According to r2SCAN meta-GGA, monoclinic MgV2S6 (space group C2/m, no. 12) has an avg. NN distance (S) of 2.175 Å.

At the HSE06 hybrid DFT level, triclinic CsKH2O2 (space group P1, no. 1) shows a calculated bandgap energy of 5.0 eV.